{"compound": "MgO", "space_group": "Fm-3m, no. 225", "system": "magnesium-site palladium, ground-state structure at each charge state q", "method": "DFT-HSE06", "remark": "the supercell may bias an open shell's anisotropy; not checked against measurements", "isotropic elastic dipole in charge state 0 (positive for lattice expansion) [eV]": 5.7}
{"compound": "B2 RuAl", "space_group": "Pm-3m, no. 221", "system": "ruthenium-site vacancy", "method": "DFT-r2SCAN", "remark": "not checked against measurements", "elastic dipole P, with Pij = P δij (positive for expansion of the host) [eV]": -2.0}